DFT results

formula & symmetry & functional & C_abs/V of a small sphere in water (400–700 nm) [μm²/μm³] & C_abs/V of a small sphere in water (700–1350 nm) [μm²/μm³] \\
\hline
SnBi2Te & P4/nmm & r²SCAN+rVV10 & 8.6 & 2.1 \\
Ni5RuPt4 & P4/mmm & r²SCAN & 11 & 2.4 \\